Formula; Symmetry; Case; Theory; Remark; Heat of formation [eV/atom]
monoclinic Ba2CaB2Se6; C2/m; -; WC; doubtful: it includes the strain energy of another functional's geometry; -1.13
TaRhCoCu; F-43m; -; r2SCAN; -; -0.21
rhombohedral Mn2Ti3AlS8; R-3m; -; HSE06; -; -1.44
orthorhombic WMo3S6Se2; Imm2; -; r²SCAN+D3(BJ); -; -0.95
Fe6GaCd; P4/mmm; -; LAK; doubtful: it includes the strain energy of another functional's geometry; 0.19
CuAu5Ga2Bi2; P3m1; -; PBEsol; -; -0.02
rhombohedral Nb3Cr3Ge2; R32; -; PET-OMat-S (machine-learned potential); -; -0.11
orthorhombic YTiAu6; Pmm2; -; mBEEF; doubtful: it includes the strain energy of another functional's geometry; -0.62
hexagonal Mg4Nb2Se9; P63/m; -; MACE-MPA-0+D3(BJ) (machine-learned potential); -; -0.87
rhombohedral As2Ge3S3Te3; R3m; -; rVV10; -; -0.14
MnRh2Ga; I4/mmm; -; r2SCAN; -; -0.69
tetragonal Zr2FeIn; P4/mmm; -; r2SCAN; doubtful: it relaxed to a cell whose proportions differ from the given one's by over 8%; -0.24
rhombohedral SnSc2Te4; R-3m; -; rev-vdW-DF2; -; -0.36
PbH3F; Pnma; -; LDA; doubtful: it includes the strain energy of another functional's geometry; -0.32
monoclinic InAu2SnBi; C2/m; -; MACE-MPA-0 (machine-learned potential); -; -0.14
hexagonal SrAg2; P6/mmm; -; PET-OMat-S (machine-learned potential); -; -0.30
monoclinic WRe3P6Sb2; Cm; -; HSE06; doubtful: it includes the strain energy of another functional's geometry; -0.13
orthorhombic MgZr3Ir2NiIn2; Amm2; -; SevenNet-0 (machine-learned potential); -; -0.56
tetragonal CaCoPtSi2; I-4m2; -; r2SCAN; -; -0.79
Pb3SnSeSTe2; Pm; Pm order with 20% unlike pairs; WC; doubtful: it includes the strain energy of another functional's geometry; -0.46
monoclinic K2AuCuTe2; C2/m; -; PET-OMat-S (machine-learned potential); -; -0.64
tetragonal IrPt5Cu4; P4/mmm; -; PBEsol; -; -0.07
tetragonal MoIrRu3Ni3; P-4m2; -; r2SCAN; -; 0.06
SnZn5Se3TeS2; Cm; -; r2SCAN; doubtful: it includes the strain energy of another functional's geometry; -0.49